First-principles data

DFT-PBEsol run on monoclinic La2Pt4B (P21/m) finished: bulk modulus B = 126 GPa